compound; case; theory; remark; peak cross-section of the O K-edge absorption (1st of 3 peaks) [Mb]; peak cross-section of the O K-edge absorption (2nd of 3 peaks) [Mb]; peak cross-section of the O K-edge absorption (3rd of 3 peaks) [Mb]
amorphous indium zinc oxide with an atomic In:Zn ratio of 2:1; O atom (neighbours Zn at 1.98 Å (which has 4 O), In at 2.20 Å (6 O), In at 2.26 Å (5 O), Zn at 2.27 Å (5 O)), pristine, quenched model 4, 1 eV broadening, energies calibrated against the measured ZnO peak; r2SCAN with a full core hole; "not checked against measurements; a learned potential made the glass"; 1.19; 0.76; 0.34